fcc Cu (perfect crystal), pulled normal to (117) at 0 K with the lateral lattice held and no shear, in its smallest cell, which allows no slip by DFT-r2SCAN -> mean lateral stress (at the highest normal stress, tension positive) 15.9 GPa